Calculated properties

[r²SCAN with HSE06's shift] melt-quenched amorphous Sb43Se57 (remark: a learned potential made the glass): refractive index at 1550 nm = 3.543
[r²SCAN with HSE06's shift] melt-quenched amorphous Ag10As35Se55 (remark: a learned potential made the glass): refractive index at 1550 nm = 3.310
[r²SCAN with HSE06's shift] melt-quenched amorphous Ge5Sb60Te35 (remark: a learned potential made the glass): refractive index at 1550 nm = 5.895
[r²SCAN with HSE06's shift] melt-quenched amorphous Ge48Te52 (remark: a learned potential made the glass): refractive index at 1550 nm = 4.724
[r²SCAN with HSE06's shift] melt-quenched amorphous Ge44Te17Se39 (remark: a learned potential made the glass): refractive index at 1550 nm = 3.660
[r²SCAN with HSE06's shift] melt-quenched amorphous Ge26Si19Se55 (remark: a learned potential made the glass): refractive index at 1550 nm = 2.764
[r²SCAN with HSE06's shift] melt-quenched amorphous Ge21Sb25Se16S38 (remark: a learned potential made the glass): refractive index at 1550 nm = 3.088
[r²SCAN with HSE06's shift] amorphous Ge16S44Se29Te11 (remark: a learned potential made the glass): refractive index at 1550 nm = 2.405
[r²SCAN with HSE06's shift] melt-quenched amorphous In14Si18Te49Se19 (remark: a learned potential made the glass): refractive index at 1550 nm = 3.043
[r²SCAN with HSE06's shift] melt-quenched amorphous Ge30As25Se45 (remark: a learned potential made the glass): refractive index at 1550 nm = 3.040
[r²SCAN with HSE06's shift] melt-quenched amorphous Ge50Si20Se30 (remark: a learned potential made the glass): refractive index at 1550 nm = 3.775
[r²SCAN with HSE06's shift] melt-quenched amorphous Ge13Sb22Se65 (remark: a learned potential made the glass): refractive index at 1550 nm = 2.851
[r²SCAN with HSE06's shift] melt-quenched amorphous Ge40As27Te33 (remark: a learned potential made the glass): refractive index at 1550 nm = 4.361
[r²SCAN with HSE06's shift] melt-quenched amorphous As15Te35Se50 (remark: a learned potential made the glass): refractive index at 1550 nm = 3.704
[r²SCAN with HSE06's shift] amorphous Ge38As25Se37 (remark: a learned potential made the glass): refractive index at 1550 nm = 3.582
[r²SCAN with HSE06's shift] amorphous Si21Te74Se5 (remark: a learned potential made the glass): refractive index at 1550 nm = 3.443
[r²SCAN with HSE06's shift] melt-quenched amorphous Ge32Si16Te52 (remark: a learned potential made the glass): refractive index at 1550 nm = 4.160
[r²SCAN with HSE06's shift] amorphous Sb41As24Te35 (remark: a learned potential made the glass): refractive index at 1550 nm = 5.336
[r²SCAN with HSE06's shift] melt-quenched amorphous Ge34As26Se40 (remark: a learned potential made the glass): refractive index at 1550 nm = 3.416
[r²SCAN with HSE06's shift] amorphous Ge37Se34Te29 (remark: a learned potential made the glass): refractive index at 1550 nm = 3.295
[r²SCAN with HSE06's shift] melt-quenched amorphous Sn8Ge26Te21Se45 (remark: a learned potential made the glass): refractive index at 1550 nm = 3.433
[r²SCAN with HSE06's shift] melt-quenched amorphous Si21Sb13Te66 (remark: a learned potential made the glass): refractive index at 1550 nm = 3.484
[r²SCAN with HSE06's shift] amorphous Ge11Sb9Te56Se24 (remark: a learned potential made the glass): refractive index at 1550 nm = 4.105
[r²SCAN with HSE06's shift] melt-quenched amorphous Sb13Te82Se5 (remark: a learned potential made the glass): refractive index at 1550 nm = 4.938
[r²SCAN with HSE06's shift] melt-quenched amorphous Sb29Te71 (remark: a learned potential made the glass): refractive index at 1550 nm = 5.004
[r²SCAN with HSE06's shift] melt-quenched amorphous Si29S71 (remark: a learned potential made the glass): refractive index at 1550 nm = 1.824
[r²SCAN with HSE06's shift] amorphous In18Ge5Te54Se23 (remark: a learned potential made the glass): refractive index at 1550 nm = 4.011
[r²SCAN with HSE06's shift] amorphous Sb47Se53 (remark: a learned potential made the glass): refractive index at 1550 nm = 3.583
[r²SCAN with HSE06's shift] melt-quenched amorphous Ge21Te13Se66 (remark: a learned potential made the glass): refractive index at 1550 nm = 2.631
[r²SCAN with HSE06's shift] melt-quenched amorphous Si37Te40Se23 (remark: a learned potential made the glass): refractive index at 1550 nm = 2.634
[r²SCAN with HSE06's shift] melt-quenched amorphous Ge34S66 (remark: a learned potential made the glass): refractive index at 1550 nm = 2.140
[r²SCAN with HSE06's shift] melt-quenched amorphous Ge11Si5Te63Se21 (remark: a learned potential made the glass): refractive index at 1550 nm = 3.947